DFT results

Calculations on Nb$_{2}$B$_{3}$ (space group #63) (r2SCAN structure, axes c < a < b) with r2SCAN + Boltzmann transport with a constant mean free path (remark: not checked against measurements) yield a Δρ$_{⊥}$/ρ$_{0}$ (orbital, averaged over three axes, Bλ = 100 T·nm) of 2.1 %, a Δρ$_{⊥}$/ρ$_{0}$ (orbital, averaged over three axes, Bλ = 1000 T·nm) of 50 %, an orbital Δρ$_{∥}$/ρ$_{0}$ averaged over three axes at Bℓ = 100 T·nm of 1.0 % and an orbital Δρ$_{∥}$/ρ$_{0}$ averaged over three axes at Bℓ = 1000 T·nm of 19 %.
With r2SCAN + Boltzmann transport with a constant mean free path, we obtain for TlCu$_{2}$Se$_{2}$ (space group #139) (r2SCAN structure) (remark: not checked against measurements) a Δρ$_{⊥}$/ρ$_{0}$ (orbital, averaged over three axes, Bλ = 100 T·nm) of 1.1 %, a Δρ$_{⊥}$/ρ$_{0}$ (orbital, averaged over three axes, Bλ = 1000 T·nm) of 40 %, an orbital Δρ$_{∥}$/ρ$_{0}$ averaged over three axes at Bℓ = 100 T·nm of 0.63 % and an orbital Δρ$_{∥}$/ρ$_{0}$ averaged over three axes at Bℓ = 1000 T·nm of 22 %.
With PBEsol + Boltzmann transport with a constant mean free path, we obtain for ZrNiAl-type YPdAl (r2SCAN structure) (remark: not checked against measurements) a Δρ$_{⊥}$/ρ$_{0}$ (orbital, averaged over three axes, Bλ = 100 T·nm) of 2.5 %, a Δρ$_{⊥}$/ρ$_{0}$ (orbital, averaged over three axes, Bλ = 1000 T·nm) of 58 %, an orbital Δρ$_{∥}$/ρ$_{0}$ averaged over three axes at Bℓ = 100 T·nm of 1.3 % and an orbital Δρ$_{∥}$/ρ$_{0}$ averaged over three axes at Bℓ = 1000 T·nm of 26 %.
Calculations on LaPdSn$_{2}$ (space group #63) (r2SCAN structure, axes a < c < b) with r2SCAN + Boltzmann transport with a constant mean free path (remark: not checked against measurements) yield a Δρ$_{⊥}$/ρ$_{0}$ (orbital, averaged over three axes, Bλ = 100 T·nm) of 2.3 %, a Δρ$_{⊥}$/ρ$_{0}$ (orbital, averaged over three axes, Bλ = 1000 T·nm) of 58 %, an orbital Δρ$_{∥}$/ρ$_{0}$ averaged over three axes at Bℓ = 100 T·nm of 1.0 % and an orbital Δρ$_{∥}$/ρ$_{0}$ averaged over three axes at Bℓ = 1000 T·nm of 20 %.